{"compound": "NH4AlGeO4", "space_group": "Pna2_1", "method": "DFT-r2SCAN", "vertical energy gap from the conduction band edge to the next band up [eV]": 1.93, "minimum splitting between the top two valence bands near the VBM [eV]": 0.00, "effective hole mass mh* along the direction of smallest mass [m₀]": 5.48, "maximum eigenvalue of the hole effective-mass tensor [m₀]": 10.15, "absolute VBM offset between spin channels [eV]": 0.00, "energy separation between the highest and second-highest valence bands at the VBM k-point [eV]": 0.18}